DFT results

We ran PBE on W₄Se₃Te₅ (P3m1, No. 156) (+0.8% (0001) biaxial strain) and found that its harmonic mean of the directional hole effective masses is 1.259 m_0. We ran GLLB-SC on rutile SnO2 (P42/mnm) (+0.75% biaxial strain in the (110) plane) and found that its harmonic mean of the directional hole effective masses is 1.830 m_0. When Na₂ZrMoO₆ (R3, No. 146) is calculated with PBEsol (remark: doubtful), the harmonic mean of the directional hole effective masses is 3.880 m_0. When LaGaSc₂O₆ (R3, No. 146) (-1.2% (101̄0) biaxial strain) is calculated with PBE (remark: doubtful), the harmonic mean of the directional hole effective masses is 1.762 m_0. When Pb2ZrTiO6 (Amm2) is calculated with PBEsol, the harmonic mean of the directional hole effective masses is 0.546 m_0. When Sr₂HfTiO₆ (Pmm2, No. 25) ((001) biaxial strain, ε∥ = +2.4%, ε⊥ = 0) is calculated with PBEsol (remark: doubtful), the harmonic mean of the directional hole effective masses is 1.496 m_0. When ScInN₂ (P3m1, No. 156) is calculated with LDA (remark: doubtful), the harmonic mean of the directional hole effective masses is 0.629 m_0. When LaY₃O₆ (Cm, No. 8) (+1.6% uniaxial strain parallel to [001]) is calculated with LDA (remark: doubtful), the harmonic mean of the directional hole effective masses is 1.028 m_0. We ran r²SCAN on Ruddlesden-Popper distrontium stannate (I4/mmm, No. 139) (-1.6% (110) biaxial strain) (remark: doubtful) and found that its harmonic mean of the directional hole effective masses is 1.402 m_0. When Sc2In2BN5 (R3m) is calculated with PBEsol, the harmonic mean of the directional hole effective masses is 0.688 m_0. When In₄BP₄As (Imm2, No. 44) is calculated with SCAN (remark: doubtful: the gap is so narrow that the bands may be inverted), the harmonic mean of the directional hole effective masses is 0.132 m_0. We ran PBEsol on SiGe₃O₈ (C2, No. 5) (+2% uniaxial strain parallel to [100]) and found that its harmonic mean of the directional hole effective masses is 2.838 m_0, its total energy per atom referenced to zero strain is 0.644 meV per atom and its uniaxial stress σ (positive in tension) is 0.734 GPa.